1. solid Pd(C10H5F7NO)2 (C10H5F7NO has SMILES [O-]C(=Cc1ccccn1)C(F)(F)C(F)(F)C(F)(F)F), molecular crystal, space group P21/c, 2 formula units per primitive cell: r2SCAN-D4//rev-vdW-DF2 (remark: the same calculation in rev-vdW-DF2 missed its lab check on differences between like compounds) latent heat of sublimation at 298 K 153.8 kJ/mol